{"formula": "bare Cu(111)", "case": "surface Cu atom (bonded to 9 Cu, and to Cl of the adsorbate; level with the adsorbate-free surface's top heavy atom; one of 3 alike) beside reacted ClF (split into F (on Cu) and Cl (on Cu)), coverage 1.14 per nm²", "xc": "RPBE ΔSCF on r2SCAN+rVV10 geometries", "remark": "its lab check passed, but had no case like this; other products may be lower", "Cu 2p3/2 core-level binding energy (CLBE, Fermi-level reference, aligned to one measured peak) [eV]": 932.59, "XPS chemical shift of Cu 2p3/2 from the substrate component [eV]": -0.22}
{"formula": "bare Cu2O(111) surface", "xc": "PBEsol ΔSCF on r2SCAN+rVV10 geometries", "remark": "its lab check passed, but had no case like this; another termination may be more stable; the surface is metastable, as it has a lower form; its calibration, in a metal, may not carry over", "Cu 2p3/2 core-level binding energy of an interior atom about 4 Å below the surface (relative to vacuum, calibrated against one experimental peak) [eV]": 937.40}